PBEsol gives Mn3Si (Pm-3n, no. 223) (antiferromagnetic order between adjacent (111) planes) a magnetic moment of 0.00 μB/atom.
HSE06 predicts that CoNi8 (I4/mmm, no. 139) has a magnetic moment of 0.94 μB/atom.
LDA predicts that Pt2Pd2Ni5 (C2/m, no. 12) has a magnetic moment of 0.51 μB/atom.
PBEsol gives Ni3Au4 (I4/mmm, no. 139) (+1.2% [100] uniaxial strain) a magnetic moment of 0.13 μB/atom.
r2SCAN gives LaPdMnGe2 (I-4m2, no. 119) (parallel magnetic moments) a magnetic moment of 0.82 μB/atom.
BLYP gives TiFe3Cd2 (P4/mmm, no. 123) (at the lattice parameters of TiFe3Al2) a magnetic moment of 0.61 μB/atom.
LDA gives Fe6Si (R-3m, no. 166) (at 2.5 GPa) a magnetic moment of 1.64 μB/atom.
PBEsol predicts that La2Rh4FeSb3 (P-4m2, no. 115) (at the lattice parameters of La2Rh4FeAs3) has a magnetic moment of 0.30 μB/atom.
PBEsol predicts that TiNbCu4Al2 (P4/mmm, no. 123) (remark: doubtful) has a magnetic moment of 0.07 μB/atom.
HISS predicts that CmSe2 (P4/nmm, no. 129) has a magnetic moment of 2.29 μB/atom.
r2SCAN gives Fe5Al6 (Immm, no. 71) (-1% (010) biaxial strain) a magnetic moment of 0.68 μB/atom.
r2SCAN gives Au6Mn5 (Immm, no. 71) (at 8 GPa) a magnetic moment of 0.39 μB/atom.
optB88-vdW predicts that CrPt6Bi (P4/mmm, no. 123) has a magnetic moment of 0.44 μB/atom.
r2SCAN gives Co3Ga2Ge (Cmmm, no. 65) (antiferromagnetic order between adjacent (001) planes) a magnetic moment of 0.00 μB/atom.
r2SCAN predicts that ScNiCr2O6 (R3, no. 146) (-2.4% [11-20] uniaxial strain) has a magnetic moment of 0.30 μB/atom.
HSE06 gives MnTe2 (Fd-3m, no. 227) a magnetic moment of 1.09 μB/atom.
HSE06+D3(BJ) predicts that VHf2SSe5 (Cm) (on the lattice of VPt2SSe5) has a magnetic moment of 0.13 μB/atom.
ωB97X gives LaFeO3 (Imma, no. 74) a magnetic moment of 0.00 μB/atom. When LaFeO3 (orthorhombic perovskite, Pnma) is measured, the saturation moment per atom is 0.0088 μB (single crystal, in a saturating field, weak ferromagnetic moment of canted antiferromagnet, bulk).
LDA gives KNaMnH6 (P42/mmc, no. 131) a magnetic moment of 0.33 μB/atom.
OFR2 gives α-oxygen (O) (C2/m starting geometry) a magnetic moment of 1.00 μB/atom.
vdW-DF-C09 gives Zr2CrWTa4C8 (P-1) (+3% biaxial strain in the (001) plane) a magnetic moment of 0.12 μB/atom.
SCAN predicts that elpasolite Cs2KCrF6 has a magnetic moment of 0.30 μB/atom.
HSE06 predicts that Fe6Co (R-3m, no. 166) (at 1.5 GPa) has a magnetic moment of 2.62 μB/atom.
PBEsol predicts that Co4Ag3 (R-3m) (+1.5% uniaxial strain along [11-20], other dimensions held) has a magnetic moment of 0.97 μB/atom.
r2SCAN gives Rb3RuH6 (Fm-3m) (at 3 GPa) a magnetic moment of 0.10 μB/atom.
PBEsol+SOC gives CuP2CrSe6 (C2) a magnetic moment of 0.30 μB/atom.
LDA predicts that C30H15IN9 (P1, no. 1) (at 2 GPa) has a magnetic moment of 0.00 μB/atom.
HSE06 predicts that Ho2CN2O2 (P-3m1, no. 164) (at 10 GPa) has a magnetic moment of 1.14 μB/atom.
PBEsol gives CrSn2 (P6222, no. 180) (+0.75% (0001) biaxial strain) a magnetic moment of 0.82 μB/atom.
OFR2 predicts that Ce2CN2O2 (P-3m1, no. 164) has a magnetic moment of 0.29 μB/atom.
r2SCAN gives Co8Ge (I4/mmm, no. 139) a magnetic moment of 1.50 μB/atom.
PBEsol+SOC predicts that VPd3 (Pm-3m, no. 221) (-0.5% (001) biaxial strain) has a magnetic moment of 0.31 μB/atom.